We ran DD-r2SCAN on the Al_Ge-O_i associate in diamond-cubic Ge (lowest-energy structure taken separately for each charge) and found that its min eig(P_ij), elastic dipole tensor, q = -1, E_F − E_VBM = 0 (positive for expansion) is 3.9 eV, its intermediate principal component of the defect elastic dipole in charge state -1, Fermi energy at the valence-band maximum, positive for a defect that expands the host is 3.9 eV and its P_1 in the -1 charge state for E_F = E_v (elastic dipole principal values ordered P_1 ≥ P_2 ≥ P_3, positive for dilatation of the crystal) is 13.9 eV.